When cubic O4PbTl2 (space group Fd-3m) is calculated with HSE06, the volume is 16.5 Å³ per atom. We ran r2SCAN on tetragonal BiNiO4 (space group I4_1md) and found that its density is 7.89 g/cm³, its energy above competing phases is 95 meV/atom, its cohesive energy is 3.95 eV/atom and its states at Fermi level is 0.01 per eV per atom. When rhombohedral MoO12Sc6 (space group R-3) is calculated with r²SCANh, the formation energy is -3.52 eV per atom. When BaGa3Sn (space group I4mm) is calculated with r2SCAN, the volume is 24.9 Å³ per atom. We ran r2SCAN on trigonal Ag8Na3Rb (space group P3m1) and found that its density is 6.38 g/cm³, its energy above competing phases is 49 meV/atom, its cohesive energy is 2.25 eV/atom and its states at Fermi level is 0.28 per eV per atom. When rhombohedral O9Sc4Sr3 (space group R3) is calculated with HSEsol, the calculated least direct gap is 5.14 eV, the density is 4.57 g/cm³ and the energy above competing phases is 43 meV/atom. When the (1 1 1) surface of Rh is calculated with r2SCAN (remark: on (111)), the barrier to splitting gaseous CH4 in r2SCAN is 0.58 eV, the barrier to splitting adsorbed CH4 in r2SCAN is 0.66 eV, the transition-state energy for splitting CH4 in r2SCAN is 0.58 eV and the energy of CH4's fragments side by side in r2SCAN is 0.01 eV. When the (010) surface of MoGa2 (space group Cmcm) is calculated with r2SCAN, the surface energy is 1.40 J/m².